Ga2InAs2Sb(11-20) slab [P3m1, trigonal], t_film = 8.5 Å by HSE06+D3(BJ) (remark: doubtful: the k-points may have missed a band edge, or a crossing of bands) => computed VBM–CBM gap 1.5 eV
NbW(010) slab [Cmmm, orthorhombic], t_film = 9.1 Å by GGA-PBE => computed VBM–CBM gap 0.0 eV
Janus PtSSe [P3m1, trigonal], nanosheet, 5L by MS2 => computed VBM–CBM gap 0.0 eV
GeSb2SeTe3 [R3m, rhombohedral] by HSEsol (remark: doubtful: the step to a band edge, which was taken from another method's bands, may not hold here) => computed VBM–CBM gap 0.5 eV
Sr2ZrSnO6 [P4/mbm], (100) surface, 8.7 Å film by rev-vdW-DF2 => computed VBM–CBM gap 2.0 eV
Hf2SnS6 [C2/m] by HSE06@PBE => computed VBM–CBM gap 1.6 eV
beta-quartz GeO2 [P6_222, hexagonal] by r²SCAN => computed VBM–CBM gap 4.2 eV; vs experiment: GeO2 (rutile, P42/mnm): optical gap 5.35 eV (direct-allowed transition)
Th2SiGe(010) slab [Pmc2_1, orthorhombic], t_film = 17.6 Å by r²SCAN => computed VBM–CBM gap 0.0 eV
NbSSe [P-3m1, trigonal] by optB88-vdW => computed VBM–CBM gap 0.0 eV
Al10CuLiO16 [P2/m, monoclinic] by HSEsol => computed VBM–CBM gap 2.6 eV
AlGaAs2(100) slab [C2, monoclinic], t_film = 20.3 Å by PBE0@PBE => computed VBM–CBM gap 2.3 eV
Al4InYN6 [Cm, monoclinic] by GGA-PBEsol => computed VBM–CBM gap 2.3 eV